{"formula": "a-InGaZnO (In:Ga:Zn = 1:1:2)", "case": "Zn atom (bonded to 3 O at 1.87 to 1.99 Å), non-defective cell, melt-quench realization 7", "xc": "r²SCAN", "remark": "such values missed their lab check; a learned potential made the glass", "quadrupole coupling C_Q of ⁶⁷Zn [MHz]": 49.6, "field-gradient asymmetry η": 0.61}
{"formula": "indium zinc oxide (amorphous, 1 In per 5 Zn)", "case": "Zn atom (bonded to 4 O at 1.96 to 2.06 Å), non-defective cell, melt-quench realization 6", "xc": "r²SCAN", "remark": "such values missed their lab check; a learned potential made the glass", "quadrupole coupling C_Q of ⁶⁷Zn [MHz]": 19.9, "field-gradient asymmetry η": 0.82}
{"formula": "amorphous In-Ga-Zn oxide (In:Ga:Zn = 1:3:6)", "case": "Zn atom (neighbours O at 1.97, 2.02 and 2.10 Å; H at 1.68 Å; nearest metal Ga at 3.01 Å; 1.68 Å from the defect) at interstitial H (charge -1; as H on metal; nearest metals Zn at 1.7 Å, Ga at 1.9 Å, Ga at 2.8 Å, In at 2.8 Å and Zn at 2.9 Å)", "xc": "HSE06 on r2SCAN geometries", "remark": "such values missed their lab check; a learned potential made the glass; usually not the lowest form at this charge", "quadrupole coupling C_Q of ⁶⁷Zn [MHz]": 21.2, "field-gradient asymmetry η": 0.80}
{"formula": "indium zinc oxide (amorphous, 1 In per 3 Zn)", "case": "Zn atom (bonded to 4 O; 3.62 Å from the defect) at an O vacancy (charge +2; the missing O was bonded to 1 In and 3 Zn; nearest metals Zn at 2.1 Å, Zn at 2.1 Å, In at 2.5 Å, Zn at 2.8 Å and In at 3.3 Å)", "xc": "r²SCAN", "remark": "such values missed their lab check; a learned potential made the glass", "quadrupole coupling C_Q of ⁶⁷Zn [MHz]": 26.2, "field-gradient asymmetry η": 0.31}